CsRb$_{2}$BO$_{3}$ [Pmmn, #59]
functional: r²SCAN
2p orbital population per O atom (occupied states): 5.2
occupied O 2p band centre relative to the VBM: -2.04 eV

Bi17W3O33 [P1]
functional: r2SCAN+U
6s orbital population per Bi atom (occupied states): 1.7
occupied Bi 6s band centre relative to the VBM: -9.75 eV
6p orbital population per Bi atom (occupied states): 1.4
occupied Bi 6p band centre relative to the VBM: -4.83 eV
5d orbital population per W atom (occupied states): 3.1
occupied W 5d band centre relative to the VBM: -5.59 eV

CsZnSbTe3 [Cmcm]
functional: r2SCAN+rVV10
5p orbital population per Sb atom (occupied states): 2.7
5s orbital population per Te atom (occupied states): 1.9
DOS-weighted average of E − E$_{F}$ over occupied Te 5s states: -10.90 eV
5p orbital population per Te atom (occupied states): 4.7
DOS-weighted average of E − E$_{F}$ over occupied Te 5p states: -2.24 eV

CsInAl$_{2}$Cl$_{8}$ [R-3, #148]
functional: r2SCAN+rVV10
3p orbital population per Cl atom (occupied states): 5.5
occupied Cl 3p band centre relative to the VBM: -2.35 eV

CaIrGaAl [C2/m, #12]
functional: r²SCAN
3p orbital population per Al atom (occupied states): 2.3
DOS-weighted average of E − E$_{F}$ over occupied Al 3p states: -3.13 eV

Sr$_{2}$NiPd$_{3}$Ga$_{4}$ [P-4m2, #115]
functional: r²SCAN
4p orbital population per Ga atom (occupied states): 2.3
DOS-weighted average of E − E$_{F}$ over occupied Ga 4p states: -2.66 eV

Ti$_{4}$Ta$_{2}$Zn$_{3}$C$_{3}$ [C2/c, #15]
functional: r²SCAN
3d orbital population per Ti atom (occupied states): 2.9
DOS-weighted average of E − E$_{F}$ over occupied Ti 3d states: -2.21 eV
5d orbital population per Ta atom (occupied states): 4.1
DOS-weighted average of E − E$_{F}$ over occupied Ta 5d states: -2.90 eV
3d orbital population per Zn atom (occupied states): 9.9
DOS-weighted average of E − E$_{F}$ over occupied Zn 3d states: -6.85 eV

U$_{2}$RhSi$_{3}$ [P6/mmm, #191]
functional: r²SCAN
6d orbital population per U atom (occupied states): 2.7
DOS-weighted average of E − E$_{F}$ over occupied U 6d states: -3.06 eV
5f orbital population per U atom (occupied states): 2.9
DOS-weighted average of E − E$_{F}$ over occupied U 5f states: -0.66 eV
4d orbital population per Rh atom (occupied states): 8.3
DOS-weighted average of E − E$_{F}$ over occupied Rh 4d states: -3.22 eV

Y$_{7}$Ga$_{2}$Te$_{2}$ [Imm2, #44]
functional: r²SCAN
5s orbital population per Te atom (occupied states): 1.6
DOS-weighted average of E − E$_{F}$ over occupied Te 5s states: -12.57 eV
5p orbital population per Te atom (occupied states): 4.5
DOS-weighted average of E − E$_{F}$ over occupied Te 5p states: -4.33 eV

ordered W$_{5}$Ge$_{0.5}$Si$_{2.5}$ [I422, #97]
functional: r²SCAN
3p orbital population per Si atom (occupied states): 2.8
DOS-weighted average of E − E$_{F}$ over occupied Si 3p states: -5.14 eV

FeOsTe4 [P2/m]
functional: r²SCAN
5p orbital population per Te atom (occupied states): 4.1
occupied Te 5p band centre relative to the VBM: -3.95 eV

Y2Ni5P3 [Cmc21]
functional: r²SCAN
4d orbital population per Y atom (occupied states): 2.2
DOS-weighted average of E − E$_{F}$ over occupied Y 4d states: -2.95 eV
3d orbital population per Ni atom (occupied states): 8.9
DOS-weighted average of E − E$_{F}$ over occupied Ni 3d states: -2.27 eV
3p orbital population per P atom (occupied states): 3.9
DOS-weighted average of E − E$_{F}$ over occupied P 3p states: -4.90 eV

Y2Pd4Ga3Al [P-4m2]
functional: r²SCAN
4p orbital population per Ga atom (occupied states): 2.3
DOS-weighted average of E − E$_{F}$ over occupied Ga 4p states: -2.98 eV
3p orbital population per Al atom (occupied states): 2.1
DOS-weighted average of E − E$_{F}$ over occupied Al 3p states: -3.29 eV

La2NiPdO6 [R-3]
functional: r2SCAN+U
4d orbital population per Pd atom (occupied states): 7.9
occupied Pd 4d band centre relative to the VBM: -3.60 eV
2p orbital population per O atom (occupied states): 4.9
occupied O 2p band centre relative to the VBM: -2.48 eV

Sr2RuPt3Ge4 [P-4m2]
functional: r²SCAN
4d orbital population per Ru atom (occupied states): 7.6
DOS-weighted average of E − E$_{F}$ over occupied Ru 4d states: -2.19 eV
5d orbital population per Pt atom (occupied states): 9.0
DOS-weighted average of E − E$_{F}$ over occupied Pt 5d states: -3.90 eV
4s orbital population per Ge atom (occupied states): 1.5
DOS-weighted average of E − E$_{F}$ over occupied Ge 4s states: -9.03 eV

Pd$_{13}$Ga$_{5}$ [C2/m, #12]
functional: r²SCAN
4d orbital population per Pd atom (occupied states): 9.3
DOS-weighted average of E − E$_{F}$ over occupied Pd 4d states: -2.92 eV
4s orbital population per Ga atom (occupied states): 1.2
DOS-weighted average of E − E$_{F}$ over occupied Ga 4s states: -7.01 eV
4p orbital population per Ga atom (occupied states): 2.0
DOS-weighted average of E − E$_{F}$ over occupied Ga 4p states: -3.95 eV